Calculated properties

formula	space group	method	formation energy from the elements [eV/atom]
Ta3VC2Si2	Pm	GGA-PBEsol	-0.51